Simulation summary

[r2SCAN+rVV10] a free-standing (101) film of 6 cation layers cut from tetragonal (P42/nmc) Hf0.5Zr0.5O2, indexed on a 3.6 × 3.6 × 5.2 Å cell, Hf and Zr in alternate planes, bare, doped with 2 Lu for Hf and 1 O vacancy per 45 Å² cell, dopants in the middle layers (remark: not checked against measurements; the doped film is only metastable): ECN_av(Lu) = 7.0, mean Lu–ligand bond length = 2.261 Å, average Bader charge of Lu = 2.15 e, Lu–Lu NN distance = 3.53 Å, shortest Lu–V_O distance = 4.14 Å, average change in the vectors between bonded atoms far from any dopant = 0.13 Å